Calculated properties

rhombohedral In<sub>2</sub>Ag<sub>2</sub>Li (R-3m, no. 166); DFT (LDA) (remark: doubtful: it includes the strain energy of another functional's geometry); energy of mixing from Li3In2 and Ag3In2 in the R-3m structure -53.33 meV/atom
rhombohedral In<sub>2</sub>AgLi<sub>2</sub> (R3m, no. 160); DFT-PBE (remark: doubtful: the cell and its end members may not have kept one structure); energy of mixing from Li3In2 and Ag3In2 in the R-3m structure -50.41 meV/atom